SeTeZn₂ (space group Pmm2), neutral Te-on-Zn antisite defect (next to 4 Te), periodic cell with 24 atoms by LAK (remark: doubtful) → net spin moment of the cell 0.272 μB, largest spin moment on one atom 0.062 μB
anatase O₂Ti (space group I4₁/amd), Bi atom occupying a Ti lattice site, on 1 of 10 sublattice sites by BEEF-vdW → net spin moment of the cell 1 μB, largest spin moment on one atom 0.167 μB
CoIN₂O₂ (space group Pnma), S atom occupying a N lattice site (site 1 of 2), on 1 of 16 sublattice sites by rVV10 (remark: doubtful: the cell isn't fully relaxed) → net spin moment of the cell 1 μB, largest spin moment on one atom 0.258 μB
KNaNb₂O₆ (space group Pm), N atom occupying an O lattice site (site 1 of 6), on 1 of 24 sublattice sites by TASK → net spin moment of the cell 0.996 μB, largest spin moment on one atom 0.607 μB
Mg₃S₄Se₂Zn₃ (space group P3m1), Sb atom occupying a Zn lattice site (site 2 of 3), on 1 of 12 sublattice sites by DFT (r2SCAN) → net spin moment of the cell 1 μB, largest spin moment on one atom 0.335 μB
F₈MgO₂V₂, neutral vacancy on the F sublattice (site 2 of 3) in a sheet, periodic cell with 26 atoms by DFT-PBEsol → net spin moment of the cell 1 μB, largest spin moment on one atom 0.326 μB
CdMgTe₁₀Zn₈ (space group P1), neutral vacancy on the Zn sublattice (site 2 of 8), periodic cell with 40 atoms by AK13 (remark: doubtful: the moment doesn't fit the electron count, so bands are partly filled on this k-mesh) → net spin moment of the cell 1.779 μB, largest spin moment on one atom 0.246 μB
BaZrO3 (space group R-3c), Ta substituting for Zr, 1 in 6 by DFT-PBEsol (remark: doubtful) → net spin moment of the cell 0.218 μB, largest spin moment on one atom 0.048 μB
AlFe₂Ge (space group P4/mmm), neutral Fe-on-Al antisite defect, periodic cell with 32 atoms by DFT-PBEsol (remark: doubtful) → net spin moment of the cell 3.044 μB
β-O₅V₂ (space group P2₁/m), Ge atom occupying an O lattice site (site 5 of 5), on 1 of 20 sublattice sites by DFT (r2SCAN) → net spin moment of the cell 4 μB
zinc-blende InP (space group F-43m), Co substituting for In, 1 in 16 by DFT (r2SCAN) (remark: doubtful: the moment doesn't fit the electron count, so bands are partly filled on this k-mesh) → net spin moment of the cell 2.82 μB, largest spin moment on one atom 2.087 μB
CdMg₃O₈Sn₂ (space group Imm2), N atom occupying an O lattice site (next to 1 Cd, 2 Mg and 1 Sn), on 1 of 16 sublattice sites by DFT (r2SCAN) → net spin moment of the cell 1 μB, largest spin moment on one atom 0.726 μB
epsilon-MoO₃, P atom occupying a Mo lattice site, dopant: P, 25% by PBEsol+SOC → net spin moment of the cell 1 μB, largest spin moment on one atom 0.500 μB, largest orbital moment on one atom, in size 0.002 μB
Sr3Hf3HO8 (space group I4/mcm), middle pair by DFT (LDA) (remark: doubtful) → net spin moment of the cell 0.000 μB
Br₆SnZr (space group C2/m), In atom occupying a Sn lattice site, on 1 of 4 sublattice sites by DFT (LDA) (remark: doubtful: the moment doesn't fit the electron count, so bands are partly filled on this k-mesh) → net spin moment of the cell 0.776 μB, largest spin moment on one atom 0.145 μB
CaTlSbCl6 (space group P312), neutral Sb interstitial, 27-atom cell by PBEsol+SOC → net spin moment of the cell 0.990 μB, largest spin moment on one atom 0.303 μB, largest orbital moment on one atom, in size 0.009 μB
MoO₄Zr (space group I4₁/amd), Hf atom occupying a Zr lattice site, on 1 of 4 sublattice sites by PBEsol+U → net spin moment of the cell 8 μB, largest spin moment on one atom 1.886 μB
delafossite CuO₂Y (space group R-3m), Rh atom occupying a Cu lattice site, dopant: Rh, 25% by PBEsol+U → net spin moment of the cell 2 μB
Ga₃In₅Se₄Te₄ (space group P3m1), P atom occupying a Se lattice site (site 2 of 4), on 1 of 12 sublattice sites by r²SCAN+D3(BJ) (remark: doubtful: the moment doesn't fit the electron count, so bands are partly filled on this k-mesh) → net spin moment of the cell 0.556 μB, largest spin moment on one atom 0.138 μB
CaPS₃, Se atom occupying a P lattice site in a sheet, on 1 of 6 sublattice sites by PBEsol+D3(BJ) → net spin moment of the cell 0.990 μB
O₂Si (space group Ama2), H atom occupying an O lattice site (site 1 of 3), on 1 of 32 sublattice sites by optB88-vdW → net spin moment of the cell 1 μB, largest spin moment on one atom 0.308 μB
Ge₃N₈SiSn₂ (space group R3m), neutral vacancy on the Sn sublattice (4-fold site), periodic cell with 28 atoms by vdW-DF2 → net spin moment of the cell 4 μB, largest spin moment on one atom 0.700 μB
Al₂B₅N₇ (space group R3m), C atom occupying a N lattice site (site 4 of 7), dopant: C, 3.57% by DFT (r2SCAN) (remark: doubtful) → net spin moment of the cell 0.197 μB, largest spin moment on one atom 0.021 μB
tetragonal SrTiO3 (space group I4/mcm), Re substituting for Sr, 1 in 8 by hybrid DFT (HSE06) (remark: doubtful) → net spin moment of the cell 2.998 μB
enargite-type Cu₃PS₄, Te atom occupying a Cu lattice site (site 1 of 2), on 1 of 12 sublattice sites by vdW-DF-C09 → net spin moment of the cell 1 μB, largest spin moment on one atom 0.466 μB
Ca₂Cl₂Te (space group P-3m1), Br atom occupying a Te lattice site, on 1 of 6 sublattice sites by r²SCAN+D3(BJ) (remark: doubtful) → net spin moment of the cell 1 μB
Mo₄S₈Se₂Ti, Re atom occupying a Mo lattice site (site 2 of 4) in a sheet, on 1 of 8 sublattice sites by DFT (LDA) (remark: doubtful) → net spin moment of the cell 0.000 μB, largest spin moment on one atom 0.000 μB
Co₃Rh (space group P6₃/mmc), neutral C interstitial, periodic cell with 24 atoms by r²SCAN+rVV10 (remark: doubtful) → net spin moment of the cell 37.96 μB
Ga₃SSe₂ (space group P3m1), Bi atom occupying a S lattice site (site 2 of 2), on 1 of 6 sublattice sites by DFT (LDA) (remark: doubtful) → net spin moment of the cell 0.192 μB, largest spin moment on one atom 0.053 μB
wurtzite SZn (space group P6₃mc), Ti atom occupying a Zn lattice site, on 1 of 18 sublattice sites by DFT-PBEsol → net spin moment of the cell 1.999 μB, largest spin moment on one atom 1.353 μB
CaGe₂O₅ (space group P-1), Ir atom occupying a Ge lattice site (site 3 of 3), on 1 of 8 sublattice sites by DFT (r2SCAN) → net spin moment of the cell 1 μB, largest spin moment on one atom 0.439 μB
AuCu₆Pt (space group P4/mmm), Fe atom occupying a Pt lattice site, on 1 of 4 sublattice sites by r²SCAN+rVV10 → net spin moment of the cell 2.822 μB, largest spin moment on one atom 3.034 μB